Computed values

compound; space group; theory; heat of formation [eV/atom]; measured
Cs₅AgAs₂; R3̄m; r²SCAN+rVV10; -0.5; -
CsAgS; Cmcm; optB86b-vdW; -0.7; -
plumbous iodide (PbI₂); P2₁/c; r²SCAN+rVV10; -0.7; PbI2 (P-3m1): formation enthalpy -175.48 kJ/mol (298 K)
Cu₃Fe₅S₉; P1; r2SCAN; -0.5; -
MnPdHg8; I4/mmm; r2SCAN; -0.1; -
FeVSiO₅; C2/c; r²SCAN+U; -2.5; -
WMoCl₆; P2/c; r²SCAN+U+rVV10; -1.2; -
vanadium(II) iodide (VI₂); P2/m; r²SCAN+rVV10; -0.8; VI2 (hexagonal, P-3m1): formation enthalpy -263.59 kJ/mol, or -0.91064 eV/atom (298 K)
Ba2Bi3; Pmmm; PBE; -0.7; -
NaBaBi; P6̄2m; PBE; -0.8; -
Ag₃FeCl₆; P3̄1c; r²SCAN+rVV10; -0.8; -
ErAgGe; P-62m; PBE; -0.6; -